- C10H12AgN5O3 [#15]: r²SCAN+rVV10 energy offset between the first and second valence bands 0.00 eV
- CaGe3Se4 [Pm]: r²SCAN+rVV10 energy offset between the first and second valence bands 0.42 eV
- benitoite-type KCdP3O9: r2SCAN energy offset between the first and second valence bands 0.04 eV
- Th2Te3O11 [#14]: r2SCAN energy offset between the first and second valence bands 0.00 eV
- GeF2 (germanium difluoride) [#19]: r²SCAN+rVV10 energy offset between the first and second valence bands 0.46 eV
- C5H4NO3PSn [P21/c]: r²SCAN+rVV10 energy offset between the first and second valence bands 0.00 eV
- K2PdS2 [#71]: r2SCAN energy offset between the first and second valence bands 0.40 eV
- ordered Hg0.125Cd0.875Te [#216]: r²SCAN+rVV10 energy offset between the first and second valence bands 0.00 eV
- Zn4TeSe3 [R3m]: r²SCAN+rVV10 energy offset between the first and second valence bands 0.00 eV
- melilite-type Sr2ZnGe2OS6: r2SCAN energy offset between the first and second valence bands 0.00 eV
- Ca3AsP [#15]: r²SCAN+rVV10 energy offset between the first and second valence bands 0.15 eV
- AgBS2 [#122]: r2SCAN energy offset between the first and second valence bands 0.05 eV
- CsNaPdAs2 [Cmcm]: r²SCAN+rVV10 energy offset between the first and second valence bands 0.69 eV
- AgCuSe (copper silver selenide) [#8]: r2SCAN energy offset between the first and second valence bands 0.28 eV
- Ba2LaNbO6 [#87]: r2SCAN energy offset between the first and second valence bands 0.05 eV
- K4MgU3O12 [#229]: r2SCAN energy offset between the first and second valence bands 0.00 eV
- RbNaHfBr6 [#163]: r²SCAN+rVV10 energy offset between the first and second valence bands 0.00 eV
- C7H5BrClNO2 [#1]: r²SCAN+rVV10 energy offset between the first and second valence bands 0.02 eV
- ordered Ba0.25Sr0.75TiO3 [#123]: r2SCAN energy offset between the first and second valence bands 0.00 eV
- C7H16B9N [#9]: r²SCAN+rVV10 energy offset between the first and second valence bands 0.00 eV
- BaTh(PO4)2 [#5]: r2SCAN energy offset between the first and second valence bands 0.07 eV
- C13H12ClNO3S [#2]: r²SCAN+rVV10 energy offset between the first and second valence bands 0.05 eV
- Ti2Sn3O10 [Cmm2]: r2SCAN energy offset between the first and second valence bands 0.13 eV
- KLiThSe3 [#63]: r²SCAN+rVV10 energy offset between the first and second valence bands 0.00 eV
- C2H18N18 [#2]: r²SCAN+rVV10 energy offset between the first and second valence bands 0.00 eV
- KBa2P5O15 [#7]: r2SCAN energy offset between the first and second valence bands 0.00 eV
- KHgTlSe [#216]: r²SCAN+rVV10 energy offset between the first and second valence bands 0.74 eV
- Na2HgTe2 [#72]: r²SCAN+rVV10 energy offset between the first and second valence bands 0.08 eV
- C14H10N4O4 [#2]: r²SCAN+rVV10 energy offset between the first and second valence bands 0.82 eV
- LiBiB2O5 [#15]: r2SCAN energy offset between the first and second valence bands 0.17 eV
- CaMgSiO4 (calcium magnesium orthosilicate) [#62]: r2SCAN energy offset between the first and second valence bands 0.00 eV
- Fr2AuOH [P21/m]: r²SCAN+rVV10 energy offset between the first and second valence bands 0.00 eV